hexagonal Sc7ZrB16 (#191) by DFT (r2SCAN) => mass per unit volume 3.97 g/cm³, energy relative to competing phases 2 meV atom⁻¹, cohesive energy Ec 6.45 eV per atom, electronic density of states at the Fermi level N(EF) 0.27 per eV per atom
monoclinic Pb3(BO3)2 (#12) by DFT (r2SCAN) => magnetic moment per atom 0.00 Bohr magnetons per atom
Ir3Sn7 (Im-3m), (321) surface by DFT (r2SCAN) => specific surface energy 0.86 J/m2
tetragonal SrLa5Te8 (#82) by r²SCAN+rVV10 => mass per unit volume 6.56 g/cm³, energy relative to competing phases 1 meV atom⁻¹, cohesive energy Ec 4.98 eV per atom, electronic density of states at the Fermi level N(EF) 0.60 per eV per atom
cubic cadmium telluride by a search for surface states (r²SCAN+rVV10) => calculated extension of empty surface states into the gap from the conduction band edge 0.00 eV, calculated energy by which filled surface states extend into the bandgap 0.00 eV, calculated energy range of the band gap covered by surface states 0.00 eV
orthorhombic Si2Se (#63) by HSE06 with spin-orbit coupling => calculated VBM–CBM gap 0.49 eV
orthorhombic Gd2Ni2Al (#71) by r²SCAN+rVV10 (remark: the magnetic order is undecided) => highest magnetic moment on any atom 7.13 μB, μ_0M_s 0.00 T, absolute value of the spin polarization at EF 0.00 %, energy of the lowest non-ferromagnetic order relative to the ferromagnetic state -4 meV per magnetic atom
Cs3Ca2I2Cl5 (I4/mmm) by DFT (r2SCAN) => electronic dielectric permittivity εel (r2SCAN meta-GGA) 2.77
TaV2O (Cmcm), no spin by DFT (r2SCAN) => mass per unit volume 10.30 g/cm³, cohesive energy Ec 5.65 eV per atom, electronic density of states at the Fermi level N(EF) 0.69 per eV per atom
tetragonal double perovskite Sr2GaSbO6 by r²SCAN+rVV10 => mass per unit volume 6.36 g/cm³, energy relative to competing phases -37 meV atom⁻¹, cohesive energy Ec 5.23 eV per atom; vs measured: density = 6.22 g/cm³ (tetragonal)
Zr2TiN (R-3m) by DFT (r2SCAN) => magnetic moment per atom 0.00 Bohr magnetons per atom
trigonal TiNbAlC (#164) by DFT (r2SCAN) => area fraction of {0001} facets in the Wulff shape 17.6 %
Na2HfCl6 (R-3), (0001) surface by HSE06, as a correction to r²SCAN+rVV10 => ionization energy I from DFT-HSE06 8.79 eV, HSE06 electron affinity of the most stable surface 3.31 eV
CaBeO2 (P3121) by DFT (r2SCAN) => bulk modulus B0 144 GPa
orthorhombic Y2AuGe (#38) by derived from r²SCAN, and from the RPA on the lowest face (on RPBE's orbitals, with r²SCAN's relaxation) => shear modulus × atomic spacing / surface energy (RPA) 12.8
tetragonal HgCdSn2Sb4 (#82) by r²SCAN+rVV10 => V/N 34.4 Å3/atom
ilmenite-type sodium bismuthate by DFT (r2SCAN) => electronic dielectric permittivity εel (r2SCAN meta-GGA) 4.20
LTO La2NiO4, point defect Co_i by r²SCAN+U => ΔV on adding one Co atom 17.9 Å^3, ΔM_tot of the cell on adding one Co atom 1 μB
CuMnTe4 (P21/c), double counting: fixed, kelvin: 600 by r²SCAN+DMFT at 600 K with a fixed double counting, paramagnetic => gap in the paramagnetic DMFT spectral function 0.0 eV, maximum persistent local magnetic moment along one axis in the paramagnetic state (DMFT) 3.86 μB, max. local √⟨m_z²⟩ (DMFT) 3.99 μB
Nb4CoSi (P4/mcc), (100) surface, no spin by DFT (PBEsol) => workfunction 4.33 eV
hexagonal Y3AlN2 (#194), (10-10) face by DFT (r2SCAN) => r²SCAN adsorption energy E_ads of molecularly adsorbed H2 -0.14 eV
cubic ZrTa63N64 (#225) by DFT (r2SCAN) => ΔHf -1.00 eV per atom
cassiterite (tin dioxide), point defect Ti_Sn by r²SCAN, against HSE06's band edges => donor level below the CBM 2.49 eV, energy separation between the deepest defect level and the nearest band edge 0.35 eV
Sr2InF7 (P21/c) by DFT (r2SCAN) => shear modulus of elasticity 36 GPa, tensile modulus 94 GPa